{"formula": "GdSbO₄", "sg": "P2/c", "xc": "DFT-PBEsol", "net magnetization [μB per atom]": 1.17}
{"formula": "MoReSe4", "sg": "Pmmn", "case": "sheet, 4 layers", "xc": "r2SCAN+SOC", "electronic DOS in a window of about ±0.2 eV centered on the Fermi energy [states/eV per atom]": 0.465}